DFT results

[PBEsol] germanium ditelluride (I-42d, No. 122), (110) face, thickness t = 8.3 Å: surface energy σ = 0.30 J/m^2
[r2SCAN] ordered Ta₂Ge₀.₅Si₀.₅ (P4/mcc, No. 124), (101) face, thickness t = 3.9 Å: surface energy σ = 2.35 J/m^2
[r2SCAN] Pt4Pd3Sb (I4/mmm), (100) surface, 6.0 Å film: surface energy σ = 1.61 J/m^2
[MACE-MPA-0 (machine-learned potential)] Mg₃HfNi₄ (P4/mmm, No. 123), (110) face, thickness t = 10.9 Å: surface energy σ = 1.26 J/m^2
[SCAN+rVV10] L12 MgPt₃, (111) face, thickness t = 11.3 Å (remark: doubtful: it includes the strain energy of another functional's geometry): surface energy σ = 1.98 J/m^2
[PBEsol] Y₄Ir₂Pd (R-3m, No. 166), (10-11) face, thickness t = 12.3 Å: surface energy σ = 1.46 J/m^2
[PET-MAD-S 1.6 (machine-learned potential)] Ta₅W₄Pd (P4/mmm, No. 123), (101) face, thickness t = 12.7 Å: surface energy σ = 3.29 J/m^2
[MACE-MPA-0 (machine-learned potential)] beta-BFO, (100) face, thickness t = 5.5 Å (remark: not the ground state): surface energy σ = 0.58 J/m^2
[r2SCAN+SOC] barium magnesium tetrafluoride (Cmc2₁, No. 36), (010) face, thickness t = 14.6 Å (remark: doubtful: it includes the strain energy of another functional's geometry): surface energy σ = 0.37 J/m^2
[HSE03] Pd6ZnSi (I4/mmm), (100) surface, 10.1 Å film (remark: doubtful: it includes the strain energy of another functional's geometry): surface energy σ = 1.26 J/m^2
[r2SCAN] Au₄ZnGe (Fddd, No. 70), (010) face, thickness t = 4.5 Å (remark: doubtful: it includes the strain energy of another functional's geometry): surface energy σ = 0.79 J/m^2
[PBEsol] TiRhAs (P-62m, No. 189), (10-10) face, thickness t = 5.6 Å: surface energy σ = 2.13 J/m^2
[PBEsol] Sn₂HgBi₂ (P-1, No. 2), (100) face, thickness t = 4.4 Å: surface energy σ = 0.39 J/m^2
[PBEsol] CuAlSSe (Cc, No. 9), (010) face, thickness t = 3.8 Å: surface energy σ = 0.45 J/m^2
[r2SCAN] Ti₃CoZn₂ (P4/mmm, No. 123), (110) face, thickness t = 8.5 Å (remark: doubtful: the reference from which the result counts may be unsound): surface energy σ = 1.69 J/m^2
[r2SCAN+SOC] AuCu3 (I4/mmm), (100) surface, 3.7 Å film (remark: doubtful: it includes the strain energy of another functional's geometry): surface energy σ = 1.56 J/m^2
[r2SCAN] FePt₂Ga (I4/mmm, No. 139), (100) face, thickness t = 3.9 Å: surface energy σ = 1.79 J/m^2
[PET-OMat-S (machine-learned potential)] V₈Pt (I4/mmm, No. 139), (101) face, thickness t = 5.7 Å: surface energy σ = 2.60 J/m^2
[optPBE-vdW] Sr₂MgBi₂ (Cmc2₁, No. 36), (110) face, thickness t = 18.8 Å (remark: doubtful: it includes the strain energy of another functional's geometry): surface energy σ = 0.78 J/m^2
[MACE-MPA-0 (machine-learned potential)] BaGdO₃ (R-3c, No. 167), (10-10) face, thickness t = 3.6 Å (remark: doubtful: the cells may differ in a second way, such as a distortion that only some of them made, so their differences needn't come from the stated change): surface energy σ = 0.66 J/m^2
[r2SCAN] CaZn₂Bi₂ (P-3m1, No. 164), (10-11) face, thickness t = 3.5 Å: surface energy σ = 0.37 J/m^2
[HSE06] Ta5Mo (C2/m), (100) surface, 19.6 Å film (remark: doubtful: it includes the strain energy of another functional's geometry): surface energy σ = 2.64 J/m^2
[MACE-MPA-0+D3(BJ) (machine-learned potential)] ordered Mg₀.₅Cd₀.₅Te (Pmc2₁, No. 26), (110) face, thickness t = 4.0 Å: surface energy σ = 0.34 J/m^2
[MACE-MPA-0 (machine-learned potential)] HfNbAg (P4/nmm, No. 129), (100) face, thickness t = 8.5 Å: surface energy σ = 1.70 J/m^2